DFT results

Crystal	Space group	Functional	Result
Fe2C2N3H3F5	#15	r²SCAN	mean phonon frequency (Fe) 242 cm-1; mean phonon frequency (C) 893 cm-1; mean phonon frequency (N) 740 cm-1; mean phonon frequency (H) 1686 cm-1; mean phonon frequency (F) 260 cm-1
Mg6SiO8	#225	r²SCAN	mean phonon frequency (Mg) 355 cm-1; mean phonon frequency (Si) 497 cm-1; mean phonon frequency (O) 491 cm-1
Cu2HgSnSeS3	#8	r²SCAN	mean phonon frequency (Cu) 110 cm-1; mean phonon frequency (Hg) 57 cm-1; mean phonon frequency (Sn) 138 cm-1; mean phonon frequency (Se) 152 cm-1; mean phonon frequency (S) 251 cm-1
CaMg2Sb2	#164	r2SCAN+rVV10	mean phonon frequency (Ca) 145 cm-1; mean phonon frequency (Mg) 219 cm-1; mean phonon frequency (Sb) 107 cm-1
Dy2S3	Pnma	r²SCAN	mean phonon frequency (Dy) 109 cm-1; mean phonon frequency (S) 242 cm-1
ScNiSn	#62	r²SCAN	mean phonon frequency (Sc) 179 cm-1; mean phonon frequency (Ni) 162 cm-1; mean phonon frequency (Sn) 139 cm-1
BiSiF7	#4	r²SCAN	mean phonon frequency (Bi) 108 cm-1; mean phonon frequency (Si) 559 cm-1; mean phonon frequency (F) 329 cm-1
ScAgPo2	#164	r2SCAN+rVV10	mean phonon frequency (Sc) 158 cm-1; mean phonon frequency (Ag) 63 cm-1; mean phonon frequency (Po) 74 cm-1
Sr3InCrO6	#167	r2SCAN+U	mean phonon frequency (Sr) 148 cm-1; mean phonon frequency (In) 172 cm-1; mean phonon frequency (Cr) 324 cm-1; mean phonon frequency (O) 384 cm-1
AlGeTe3	#162	r2SCAN+rVV10	mean phonon frequency (Al) 215 cm-1; mean phonon frequency (Ge) 193 cm-1; mean phonon frequency (Te) 102 cm-1
BaAg6O4	#52	r²SCAN	mean phonon frequency (Ag) 97 cm-1; mean phonon frequency (Ba) 98 cm-1; mean phonon frequency (O) 374 cm-1
Hg3(AsO4)Br	#198	r²SCAN	mean phonon frequency (Hg) 75 cm-1; mean phonon frequency (As) 309 cm-1; mean phonon frequency (O) 423 cm-1; mean phonon frequency (Br) 96 cm-1